r2SCAN+rVV10 run on a shorted capacitor of tetragonal (P4mm) PbZr0.5Ti0.5O3 (001) between Rh(001) electrodes, 16 cation planes thick, ending in (Zr,Ti)O2 below and PbO above, ordered alloy, fcc Rh strained to fit the film, single domain (remark: not checked against measurements) finished: minimum principal strain of the electrode matched to the film (tensile positive) = -6.0 %, highest eigenvalue of the in-plane strain tensor of the electrode matched to the film (tension positive) = -6.0 %
r²SCAN run on zinc monoselenide [F-43m, No. 216], Se-site N at the 30° Zn-core Shockley partial, Burgers vector 1/6⟨112⟩, line along ⟨110⟩, glide plane (111), core structure: glide set, unreconstructed, one defect per 16.0 Å of line finished: nearest-neighbor distance of N in bulk, q = -1 = 1.96 angstrom, Löwdin charge of N in the bulk, charge state -1 = -1.61 e
r2SCAN ΔSCF run on indium zinc oxide (amorphous, 1 In per 3 Zn), Zn atom (with a share of the trapped electrons; neighbours O at 1.93 and 2.05 Å; nearest metal Zn at 2.58 Å; 1.93 Å from the defect) at an O vacancy holding one H (charge -1; as H on metal; the missing O was bonded to 2 In and 2 Zn; nearest metals Zn at 1.9 Å, In at 1.9 Å, Zn at 2.1 Å, In at 2.4 Å and Zn at 2.7 Å) (remark: not checked against measurements; a learned potential made the glass; it may ionize in a larger cell; metals trap two of the electrons, and in HSE06 such forms are almost never as stable as charge +1; without the cell's charged background, about 0.2 eV higher per unit of positive charge) finished: core-electron binding energy shift ΔCEBE of Zn 2p from the Zn mean in the defect-free film = 0.23 eV
rev-vdW-DF2 run on Al(CH3CH(CH2)CH3)2(EtCp)(a) → Al(CH3CH(CH2)CH3)(EtCp)(a) + CH3CH(CH2)CH3(a) on aluminum/Ru-terminated RuAl(110) (remark: this method puts whole depositions too far uphill; an adsorbate's ring lies on the surface, and has nearly left its metal) finished: reaction energy E_rxn, non-interacting separate adsorbates = -0.29 eV